First-principles data

compound & space group & system & method & remark & result \\
\hline
MoNi (110) surface & P4/mmm & thickness t = 7.4 Å & GGA-PBEsol & - & density of states within about 0.2 eV of the Fermi energy 1.062 states/eV per atom \\
AuCuIn2 & P-3m1 & - & GGA-PBEsol & - & density of states within about 0.2 eV of the Fermi energy 0.421 states/eV per atom; mean magnitude of the group velocity on the Fermi surface 10.23 10⁵ m/s \\
MgAg2Cd (110) surface & Fm-3m & thickness t = 7.0 Å & r²SCAN & doubtful & density of states within about 0.2 eV of the Fermi energy 0.411 states/eV per atom \\
marcasite-type nickel diantimonide (010) surface & - & thickness t = 15.9 Å & GGA-PBE & - & density of states within about 0.2 eV of the Fermi energy 0.504 states/eV per atom \\
RuTiO4 & Cmmm & - & GGA-PBE & - & density of states within about 0.2 eV of the Fermi energy 0.553 states/eV per atom; spin polarization ratio near the Fermi energy -38.68 %; highest spin moment of any atom 0.769 μB \\
tellurium (Te) & Pm-3m & (001)-oriented surface, thickness t = 19.2 Å & PW91 & - & density of states within about 0.2 eV of the Fermi energy 0.624 states/eV per atom \\
manganese aluminum germanide (MnAlGe) & - & (100)-oriented film, thickness ≈ 8 Å, Hf substituted for the outermost Mn & RPBE & - & density of states within about 0.2 eV of the Fermi energy 0.376 states/eV per atom; spin polarization ratio near the Fermi energy -27.42 %; highest spin moment of any atom 2.496 μB \\
WMo (100) surface & Cmmm & thickness t = 7.8 Å & GGA-PBEsol & doubtful: the k-mesh, or the interpolation on it, may be too coarse & density of states within about 0.2 eV of the Fermi energy 1.299 states/eV per atom \\
Fe2Ni (10-10) surface & P-3m1 & thickness t = 10.1 Å & PW91 & - & density of states within about 0.2 eV of the Fermi energy 1.014 states/eV per atom; spin polarization ratio near the Fermi energy -47.14 %; highest spin moment of any atom 2.895 μB \\
TiGeSi & Fdd2 & (110) surface, 4.2 Å film & GGA-PBEsol & - & density of states within about 0.2 eV of the Fermi energy 0.745 states/eV per atom \\
NiAl4 (001) surface & I4/m & thickness t = 9.7 Å & GGA-PBE & - & density of states within about 0.2 eV of the Fermi energy 0.327 states/eV per atom \\
Si2C & Fd-3m & (001) surface, 10.1 Å film & r²SCAN & - & density of states within about 0.2 eV of the Fermi energy 0.234 states/eV per atom \\
GaBi & P4/nmm & (001) surface, 9.4 Å film & LDA & doubtful & density of states within about 0.2 eV of the Fermi energy 0.298 states/eV per atom \\
NbW2 (100) surface & Fmmm & thickness t = 8.0 Å & GGA-PBE & - & density of states within about 0.2 eV of the Fermi energy 1.007 states/eV per atom \\
TiNbCu4 & Amm2 & - & GGA-PBEsol & - & density of states within about 0.2 eV of the Fermi energy 0.632 states/eV per atom \\
L12 TiCo3 (111) surface & Pm-3m & thickness t = 10.2 Å & r²SCAN & doubtful & density of states within about 0.2 eV of the Fermi energy 0.726 states/eV per atom; spin polarization ratio near the Fermi energy -75.06 %; highest spin moment of any atom 1.570 μB \\
PtPdSi2 (100) surface & Pmn21 & thickness t = 3.6 Å & GGA-PBE & - & density of states within about 0.2 eV of the Fermi energy 0.634 states/eV per atom \\
RuNiAl6 & P-6m2 & (11-20) surface, 6.3 Å film & r²SCAN & - & density of states within about 0.2 eV of the Fermi energy 0.287 states/eV per atom \\
AuAg3 (0001) surface & P63/mmc & thickness t = 7.1 Å & GGA-PBEsol & doubtful & density of states within about 0.2 eV of the Fermi energy 0.479 states/eV per atom \\
RuCuAl2 & Cmme & - & r²SCAN & - & density of states within about 0.2 eV of the Fermi energy 0.458 states/eV per atom \\
PtNiGeSi & Pmc21 & (010) surface, 17.6 Å film & GGA-PBE & - & density of states within about 0.2 eV of the Fermi energy 0.437 states/eV per atom \\
nickel disilicide (NiSi2) & Fm-3m & (111)-oriented surface, thickness t = 9.3 Å & GGA-PBE & - & density of states within about 0.2 eV of the Fermi energy 0.335 states/eV per atom \\
CoNiB & Fmmm & - & GGA-PBEsol & - & density of states within about 0.2 eV of the Fermi energy 0.799 states/eV per atom; spin polarization ratio near the Fermi energy -16.05 %; highest spin moment of any atom 0.573 μB \\
BeGeAs2 & R3m & (11-20) surface, 5.7 Å film & PW91 & doubtful & density of states within about 0.2 eV of the Fermi energy 0.264 states/eV per atom \\